Simulation summary

We ran DFT (PBEsol) on a (0 1 0)-oriented CoPd₃Ni₃ surface [Imm2] (d_slab = 8.9 Å) and found that its vacuum work function is 4.98 eV.
When Zn substituting for Ag (site 2 of 4) in Ag4Al7 [P1] (1 in 12) is calculated with DFT-LDA, the DOS within ~0.4 eV of E_F is 0.301 states/eV per atom.
When a (1 1 0)-oriented Ir₄Rh₅Ni surface [P4/mmm] (d_slab = 5.7 Å) is calculated with r2SCAN meta-GGA, the total magnetic moment per atom is 0.12 Bohr magnetons per atom.
When the (112̄0) surface of rubidium hexafluororuthenate(V) (RbRuF₆) [R3̄m] (d_slab = 3.9 Å) is calculated with DFT (PBEsol), the total magnetic moment per atom is 0.38 Bohr magnetons per atom.
We ran optPBE-vdW on a (11-20) film of In2CoNiSb2 (about 9 Å thick ({110} on the underlying cubic axes), with Au for the outermost Co) and found that its calculated E_gap is 0.00 eV.
We ran r2SCAN+rVV10 on Hf_Zr (15-fold site) in Zr₂CoGe₂ [C2/m] (12.5% Hf doping) and found that its DOS within ~0.4 eV of E_F is 0.622 states/eV per atom.
We ran r2SCAN+rVV10 on Mo_Mn in Sc₂MnGe₂ [P4/mbm] (1 of 6 replaced) (remark: not the ground state) and found that its DOS within ~0.4 eV of E_F is 0.559 states/eV per atom, its spin polarization P close to the Fermi level is -1.90 %, its total magnetic moment per cell is 17 μ_B and its maximum local spin moment is 3.922 μ_B.
When CaMnOS [Cmc21] is calculated with HISS (remark: not the ground state), the maximum local spin moment is 4.194 μ_B.
We ran SOGGA on Se_Sn in Cu₂SnTe₃ [Cm] (1 of 5 replaced) (remark: doubtful: it includes the strain energy of another functional's geometry) and found that its substitution energy is 1.19 eV.
We ran CHGNet 0.3.0 (machine-learned potential) on Pb₂FeNbO₆ [Fm3̄m] and found that its average volume per atom is 13.3 Å³/atom.
We ran r2SCAN+rVV10 on the (101) surface of Ti3FeIr2 [P4/mmm] (14.0 Å film) and found that its DOS within ~0.2 eV of E_F is 0.661 states/eV per atom.
When a (0 0 1)-oriented CaCoF₄ surface [I4₁/a] (d_slab = 10.9 Å) is calculated with PBEsol+U, the conduction band minimum below the vacuum level is 3.25 eV.
We ran HSE06 hybrid DFT on Sc₂CS [P6₃/mmc] (remark: doubtful: it includes the strain energy of another functional's geometry) and found that its formation energy per atom is -1.54 eV/atom.
When TaMo₄CN₄ [P3m1] is calculated with HSE06 hybrid DFT, the DOS within ~0.4 eV of E_F is 0.338 states/eV per atom.
We ran r2SCAN-L on Hf_Sc in ScPdIn₅ [P4/mmm] (1 of 4 replaced) and found that its DOS within ~0.4 eV of E_F is 0.412 states/eV per atom.
When Ag_Ta⁰ in Ta₂AgAl₃ [P6₃/mmc] (36-site supercell, all Δμ = 0 relative to the elemental phases) is calculated with r2SCAN-L (remark: doubtful: it includes the strain energy of another functional's geometry), the defect formation energy is 2.13 eV.
When Hf2TaSn2Se10 [C2/m] is calculated with r2SCAN+D3(BJ), the DOS within ~0.4 eV of E_F is 0.172 states/eV per atom.
When Baᵢ⁰ in Ba₅Ga₅Sn [P6̄m2] (33-site supercell, all Δμ = 0 relative to the elemental phases) is calculated with DFT (PBEsol), the defect formation energy is 2.03 eV.
When V_Ge⁰ (next to 3 Ge and 6 Sc) in Sc₃Ge₄ [Cmcm] (periodic cell with 42 atoms) is calculated with HSE12s, the DOS within ~0.4 eV of E_F is 0.328 states/eV per atom.
We ran r2SCAN+rVV10 on V_Au⁰ in Nb₇Au [P4/mmm] (Au-rich case, periodic cell with 32 atoms) and found that its defect formation energy is 3.20 eV.
We ran SOGGA on Ti_Nb (site 2 of 2) in niobium trisulphide-I (1 of 8 replaced) (remark: doubtful: it includes the strain energy of another functional's geometry) and found that its substitution energy is -0.64 eV.
We ran vdW-DF-C09 on Ag_Au in HfZr₂PtAu₂Al₃ [Amm2] (25% Ag doping) and found that its DOS within ~0.4 eV of E_F is 0.469 states/eV per atom.
When K2LaO6I [Fm-3m] is calculated with N12, the calculated largest energy gap near the Fermi level is 2.482 eV and the calculated energy separation between the highest filled and lowest empty states is 2.482 eV.
We ran MACE-MPA-0 (machine-learned potential) on the (1 0 0) surface of disilicon carbide (Si₂C) [I4̄m2] (d_slab = 4.9 Å) and found that its surface energy σ is 1.67 J m⁻².
When the (0001) surface of Rh3Al4 [R-3m] (6.7 Å film) is calculated with HSE06 hybrid DFT, the calculated E_gap is 0.00 eV.
When a (101̄1)-oriented V₄Cr surface [R3̄m] (d_slab = 6.9 Å) is calculated with DFT-LDA, the DOS within ~0.2 eV of E_F is 1.323 states/eV per atom.
We ran optPBE-vdW on a (112̄0)-oriented NiAs-type IrSb surface (d_slab = 8.0 Å) (remark: doubtful) and found that its DOS within ~0.2 eV of E_F is 0.576 states/eV per atom.
We ran DFT (PBEsol) on BaSrCu2O4 [P-1] and found that its crystal density is 5.708 g/cm3, its mean nearest-neighbour distance is 2.039 Å, its unit-cell edge length a is 5.467 Å, its cell length b is 5.475 Å, its lattice parameter c is 8.318 Å and its average distance from Sr to its 7 nearest neighbors is 2.652 Å.
When Ti_Sn in 1T-stannic selenide (1 of 9 replaced) is calculated with HSE06 hybrid DFT (remark: doubtful: it includes the strain energy of another functional's geometry), the substitution energy is -2.10 eV.
We ran HSE06 hybrid DFT on a (1 0 0)-oriented GaAl₄P₄As surface [Imm2] (d_slab = 5.8 Å) and found that its conduction band minimum below the vacuum level is 4.90 eV.
We ran HSE06+D3(BJ) on a sheet of Hf3S2SeTe3 [R3] (1 layer) (remark: doubtful: this k-mesh is coarse for a metal) and found that its conduction band minimum below the vacuum level is 4.56 eV.
When the (100) surface of Cs2OsCl5Br [I4mm] (7.3 Å film) is calculated with DFT (PBEsol), the surface energy σ is 0.11 J m⁻².